{"formula": "Co3Ir", "sg": "I4/mmm", "xc": "r2SCAN meta-GGA", "Ir local moment [μB]": 0.84}
{"formula": "CeO6SrTi2", "sg": "I-42m", "xc": "r²SCAN+U", "Ce local moment [μB]": 0.92, "Ti local moment [μB]": -0.36}
{"formula": "Br8RbTi2", "sg": "P-1", "xc": "r²SCAN+U+rVV10", "Ti local moment [μB]": 0.48}
{"formula": "Cd2MnNpO6", "sg": "R-3", "xc": "r²SCAN+U", "Mn local moment [μB]": 4.10, "Np local moment [μB]": 1.33, "O local moment [μB]": -0.04}
{"formula": "CuLa4Te3", "sg": "Cmmm", "xc": "r²SCAN+rVV10", "Cu local moment [μB]": 0.09}
{"formula": "Li2CrF6", "sg": "P21/c", "xc": "r²SCAN+U", "Cr local moment [μB]": 1.64}
{"formula": "F8KNpRb2", "sg": "I-4m2", "xc": "r²SCAN+U", "Np local moment [μB]": 1.80}
{"formula": "InMnNiRh", "sg": "F-43m", "xc": "r2SCAN meta-GGA", "Mn local moment [μB]": 3.94, "Ni local moment [μB]": 0.70, "Rh local moment [μB]": 0.47}